Simulation summary

Formula & Space group & Case & Functional & Remark & Result \\
\hline
tetragonal CaCu$_{2}$F$_{8}$V & I$\bar{4}$ & - & DFT-r2SCAN & - & largest on-site spin moment 1.910 Bohr magnetons \\
orthorhombic CMoW & Pna2$_{1}$ & - & DFT-PBE & - & enthalpy of formation -0.1 eV/atom \\
CdNi2P2O8 & Fddd & - & PBE+U & - & enthalpy of formation -2.1 eV/atom \\
orthorhombic CoNiPt$_{2}$ & Pmmm & - & revTPSS & doubtful: it includes the strain energy of another functional's geometry & enthalpy of formation -0.1 eV/atom \\
orthorhombic CHf$_{2}$N$_{3}$SiTi$_{3}$ & Imm2 & - & DFT-PBEsol & - & calculated bandgap 0.0 eV \\
trigonal GaInP$_{2}$ & P3m1 & +4.5% biaxial strain in the (0001) plane & GFN1-xTB (tight binding) & - & average volume per atom 26 Å³ per atom \\
hexagonal Mo$_{3}$Te$_{8}$V & P$\bar{6}$m2 & +3% biaxial strain in the (0001) plane & rev-vdW-DF2 & - & lattice parameter a 3.652 angstrom; c 27.30 angstrom; density 7.161 g/cm3; average nearest-neighbor distance ⟨d$_{NN}$⟩ 2.745 angstrom; shortest Mo–neighbor distance in the first coordination shell 2.754 angstrom; distance from Mo to its farthest first-shell neighbor 2.755 angstrom \\
tetragonal NbRe$_{2}$ & I4/mmm & - & optB88-vdW & - & elastic stiffness coefficient c$_{33}$ 452.1 GPa; elastic stiffness coefficient c$_{44}$ 126.6 GPa; Poisson's ratio (Hill) 0.317; longitudinal wave velocity of the polycrystalline aggregate 5.354 km/s; shear sound speed (polycrystalline) 2.769 km/s; θ$_{D}$^el 365.7 K \\